DFT results

Calculations on B1 carborundum with PBE+D3(BJ) (remark: doubtful: it includes the strain energy of another functional's geometry) yield a relative total energy (P3m1 phase taken as zero) of 670.2 meV per atom.